crystal, case, functional, remark, result
amorphous Ga-Zn oxide (Ga:Zn = 2:1), "Ga atom (bonded to 4 O; 3.29 Å from the defect) at an O vacancy holding two H (charge +2; as one H on metal and a hydroxyl; the missing O was bonded to 2 Ga and 1 Zn; nearest metals Ga at 1.7 Å, Zn at 2.0 Å, Ga at 2.5 Å, Zn at 2.9 Å and Ga at 3.1 Å)", DFT (r2SCAN), such values missed their lab check; a learned potential made the glass; includes a lasting rearrangement of the glass, gallium-71 quadrupolar coupling C_Q -16.1 MHz; EFG asymmetry parameter η 0.64
a-InGaO (In:Ga = 1:5), "Ga atom (bonded to 4 O; 3.74 Å from the defect) at interstitial H (charge +1; as a hydroxyl; nearest metals Ga at 2.3 Å, Ga at 2.5 Å, Ga at 2.6 Å, Ga at 3.0 Å and Ga at 3.2 Å)", LAK on r²SCAN geometries, such values missed their lab check; a learned potential made the glass, gallium-71 quadrupolar coupling C_Q 23.6 MHz